Simulation summary

HSE06 hybrid DFT run on monoclinic TaTi5N6 in C2/m, v_Ti^× center (site 2 of 3), 36-site supercell finished: DOS near E_F (about ±0.4 eV) = 0.301 states/eV per atom
HSE06 hybrid DFT run on triclinic RbSbS2 in P-1 finished: theoretical largest E_g near the Fermi energy = 2.763 eV, theoretical HOMO-LUMO gap = 2.763 eV
HSE06 hybrid DFT run on (1 1 0) tetragonal Al4ZnNi surface in I41/amd, t_film = 6.1 Å (remark: doubtful: it includes the strain energy of another functional's geometry) finished: E_surf = 1.35 J/m²
rVV10 run on W2OF8 in C2/m, neutral F vacancy (site 3 of 3), 33-atom cell finished: DOS near E_F (about ±0.4 eV) = 0.478 states/eV per atom